Calculated properties

| Compound | Symmetry | System | Theory | Remark | Highest-frequency Γ mode without LO–TO splitting [cm-1] |
|---|---|---|---|---|---|
| monoclinic ordered HfTa0.5Nb0.5C2 | C2/m | - | MACE-MPA-0 (machine-learned potential) | without LO-TO splitting | 696 |
| orthorhombic Cu3TaAs2I2 | Cmm2 | - | DFT-PBEsol | without LO-TO splitting | 271 |
| rhombohedral YScIn2N4 | R-3m | under uniaxial strain of -3% in the [11-20] direction | DFT-PBEsol | without LO-TO splitting | 595 |
| B2 cobalt aluminide | Pm-3m | under uniaxial strain of -1% in the [111] direction | DFT-PBE | without LO-TO splitting | 343 |